DFT results

| crystal | space group | case | theory | remark | result |
|---|---|---|---|---|---|
| low quartz (silica) | - | P(Si), spin-polarized, total moment 0 μB at charge state +1 and 1 μB at charge state 0 | hybrid DFT (HSE06) | one charge is never the lowest (negative U); from an extrapolated curve; such values missed their lab check | relaxation energy in charge state 0, from the equilibrium geometry of charge state +1 4.15 eV; Huang-Rhys parameter for charge state 0, from the relaxed geometry of charge state +1 92 |
| wurtzite ZnO | P63mc | Pd on Zn's site, net spin 2 μB at charge +2 and 3 μB at charge +1 | DFT (r2SCAN) | a lower electronic state was found; one charge would lose its carrier to a band; such values missed their lab check | relaxation energy in charge state +1, from the equilibrium geometry of charge state +2 1.41 eV |